{"formula": "CoCu2Al7", "sg": "P4/mnc", "case": "single silicon impurity atom", "xc": "DFT-r2SCAN", "remark": "it replaces Al; with a chemical potential of -0.07 eV for the replaced atom", "solution energy E_sol (elemental solute reference) [eV]": 0.45}
{"formula": "BaIn4", "sg": "I4/mmm", "case": "single manganese impurity atom", "xc": "DFT-r2SCAN", "remark": "it replaces In; with a chemical potential of -0.3 eV for the replaced atom", "solution energy E_sol (elemental solute reference) [eV]": 0.36}
{"formula": "Cr2As", "sg": "P-62m", "case": "single aluminum impurity atom", "xc": "DFT-r2SCAN", "remark": "it replaces As; with a chemical potential of -0.81 eV for the replaced atom", "solution energy E_sol (elemental solute reference) [eV]": 0.29}
{"formula": "Hf3Al3C5", "sg": "P6_3/mmc", "case": "single silicon impurity atom", "xc": "DFT-r2SCAN", "remark": "it replaces Al; with a chemical potential of -0.42 eV for the replaced atom", "solution energy E_sol (elemental solute reference) [eV]": 0.21}